Computed values

At the r²SCAN+rVV10 level, the reaction AsH3(g) → AsH2* + H* (dissociative adsorption; AsH2 goes to the Si atom and H to the Ge atom) at the two atoms of one dimer (bare Si and bare Ge) on clean Si0.75Ge0.25(001)-(2×1) surface, pseudomorphically strained to Si (−1.0% strain) (2.36 nm² supercell) (remark: not checked against measurements; one random arrangement of the alloy) shows an adsorption energy of the reactant before it reacts (negative values mean binding) of -1.01 eV and a reaction energy with the separated reactants as the zero of energy, to the product of -2.03 eV.
At the RPBE//r²SCAN+rVV10 level, the etch step (*Si)SiBr3 + Br2(g) → *SiBr + SiBr4(g) (Br2 breaking the last Si-Si back bond) on mono-H-terminated Si(111), one H per top-layer Si (1.15 nm² supercell) (remark: not checked against measurements) shows a ΔE_ads before reaction (negative if bound) of 0.30 eV, a reaction energy from the separated reactants to the separated products of -2.64 eV, a reaction energy from the separated reactants to the adsorbed products, before desorption of -2.47 eV and a product desorption energy of -0.17 eV.
At the RPBE//r²SCAN+rVV10 level, the reaction Si2H6(g) → Si2H5* + H* (dissociative adsorption; Si2H5 goes to the Ge atom and H to the Ga atom) at the two atoms of one dimer (bare Ge and bare Ga) on clean Ge(001) 2×1 (2.56 nm² supercell) (remark: not checked against measurements) shows an adsorption energy of the reactant before it reacts (negative values mean binding) of 0.26 eV and a reaction energy with the separated reactants as the zero of energy, to the product of -0.28 eV.
At the rev-vdW-DF2//r²SCAN+rVV10 level, the ligand transfer F* + SiCl2(CH3)2 → Cl* + SiFCl(CH3)2, which hands Cl to a top La atom (originally bonded to 9 F) on LaF3(0001) (1.33 nm² cell) (remark: not checked against measurements) shows a ΔE_ads before reaction (negative if bound) of -0.55 eV.
According to HSE06-D3(BJ)//r²SCAN+rVV10, the ligand transfer F* + SOCl2 → Cl* + SOFCl, which hands Cl to a top Hf atom (originally bonded to 5 F and 3 O) on fluorinated (-111) facet of m-HfO2 carrying 18.3 F per square nanometre (1.31 nm² supercell) (remark: not checked against measurements; the starting site has a lower form; the surface is metastable, as it has a lower form) has a ΔE_ads before reaction (negative if bound) of -0.83 eV.
At the ωB97M-V//r²SCAN+rVV10 level, the reaction O-TaCl4* + Si2H6 → O-TaHCl3* + SiH2(SiH3)Cl (ligand swap with a co-reactant; following O-H* + TaCl5 → O-TaCl4* + HCl; the grafted Ta is bonded to one O and one OH of the surface) on SiO2(101) surface (α-cristobalite) bearing 4.9 OH/nm² as single silanols (1.63 nm² supercell) (remark: not checked against measurements) shows an adsorption energy of the reactant before it reacts (negative values mean binding) of -0.51 eV, a reaction energy from separated reactants to separated products of 0.58 eV, a reaction energy at the most stable site found, from separated reactants to separated products of 0.42 eV, a reaction energy from separated reactants to adsorbed products, before desorption of 0.09 eV and a desorption energy of the gaseous product of 0.49 eV.
At the HSE06-D3(BJ)//r²SCAN+rVV10 level, the reaction O-H* + SnMe(NMe2)3 → O-SnMe(NMe2)2* + HNMe2 (first ligand exchange) on (010)-oriented β-Ga2O3 with a hydroxylated surface, 5.8 terminal and 5.8 bridge-bonded OH per nm² (1.37 nm² supercell) (remark: not checked against measurements) shows an adsorption energy of the reactant before it reacts (negative values mean binding) of -1.25 eV, a reaction energy from separated reactants to separated products of -0.76 eV, a reaction energy at the most stable site found, from separated reactants to separated products of -1.56 eV, a reaction energy from separated reactants to adsorbed products, before desorption of -1.73 eV and a desorption energy of the gaseous product of 0.97 eV.
According to HSE06-D3(BJ)//r²SCAN+rVV10, the ligand transfer O* + SOCl2 → O-SOCl* + Cl*, which hands Cl to a top Cu atom (originally bonded to 1 O) on Cu2O (111) surface, no adsorbates (1.24 nm² supercell) (remark: not checked against measurements) has a ΔE_ads before reaction (negative if bound) of -1.04 eV and a reaction energy with the separated reactants as the zero of energy of -2.74 eV.
At the rev-vdW-DF2//r²SCAN+rVV10 level, the reaction O-H* + AlMe2Cl → O-AlMeCl* + CH4 (first ligand exchange) on m-ZrO2(-111) surface hydroxylated with 4.5 bridge-bonded OH per nm² (1.33 nm² supercell) (remark: not checked against measurements) shows an adsorption energy of the reactant before it reacts (negative values mean binding) of -2.18 eV, a reaction energy from separated reactants to separated products of -3.21 eV, a reaction energy from separated reactants to adsorbed products, before desorption of -3.29 eV and a desorption energy of the gaseous product of 0.08 eV.
According to RPBE//r²SCAN+rVV10, the etch step CCl4(g) → CCl3 (on 1 Ga and 1 O) + Cl (on 2 Zn) (CCl4 breaking its C-Cl bond) on bare a-InGaZnO4 slab (1.16 nm² supercell) (remark: not checked against measurements; one patch of a glass that a learned potential made) has a ΔE_ads before reaction (negative if bound) of 0.16 eV and a reaction energy with the separated reactants as the zero of energy of -1.65 eV.
According to r²SCAN+rVV10, the reaction Ge2H6(g) → GeH3* + GeH3* (dissociative adsorption) at the two atoms of one dimer (bare Si and bare Si) on Si(001) 2×1 surface, H-terminated away from the reaction site, with one P atom immediately beneath the site (2.36 nm² supercell) (remark: not checked against measurements) has an adsorption energy of the reactant before it reacts (negative values mean binding) of -0.42 eV and a reaction energy with the separated reactants as the zero of energy, to the product of -1.70 eV.
According to ωB97M-V//r²SCAN+rVV10 with a CCSD(T) cluster correction, the reaction Si3H8(g) + H* → Si2H5* + SiH4(g) (exchange with a surface group; the molecule's Si atom gives one of its own H atoms to the leaving group, and takes the surface's) at a surface Ge atom on hydrogen-passivated germanium (111) surface (1.25 nm² supercell) (remark: not checked against measurements) has an adsorption energy of the reactant before it reacts (negative values mean binding) of -0.40 eV, a reaction energy from separated reactants to separated products of -0.60 eV, a reaction energy from separated reactants to adsorbed products, before desorption of -0.82 eV and a desorption energy of the gaseous product of 0.22 eV.
At the r²SCAN+rVV10 level, the ligand transfer F* + HCOOH → HCOO* + HF, which hands HCOO to a top Al atom (originally bonded to 5 F) on five-coordinate site of α-AlF3(01-12) (1.92 nm² supercell) (remark: not checked against measurements) shows a ΔE_ads before reaction (negative if bound) of -2.17 eV, a reaction energy from the separated reactants to the separated products of -1.12 eV, a reaction energy from the separated reactants to the adsorbed products, before desorption of -2.13 eV and a product desorption energy of 1.01 eV.
According to RPBE//r²SCAN+rVV10, the reaction SiMe3(NMe2) → SiMe3* + NMe2* (dissociative adsorption) on bare GaAs(110) facet (1.35 nm² supercell) (remark: not checked against measurements) has an adsorption energy of the reactant before it reacts (negative values mean binding) of 0.48 eV and a reaction energy with the separated reactants as the zero of energy, to the product of 0.89 eV.
According to rev-vdW-DF2//r²SCAN+rVV10, the reaction AsH3(g) → AsH2* + H* (dissociative adsorption) at the two atoms of one dimer (bare Si and bare Si) on clean Si0.25Ge0.75(001)-(2×1) surface, pseudomorphically strained to Si (−3.0% strain) (2.36 nm² supercell) (remark: not checked against measurements; one random arrangement of the alloy) has an adsorption energy of the reactant before it reacts (negative values mean binding) of -0.73 eV and a reaction energy with the separated reactants as the zero of energy, to the product of -2.12 eV.
According to RPBE//r²SCAN+rVV10, the reaction AlMe3 → AlMe2* + Me* (dissociative adsorption) on adsorbate-free W(110) (1.13 nm² supercell) (remark: not checked against measurements) has an adsorption energy of the reactant before it reacts (negative values mean binding) of -0.54 eV and a reaction energy with the separated reactants as the zero of energy, to the product of -1.24 eV.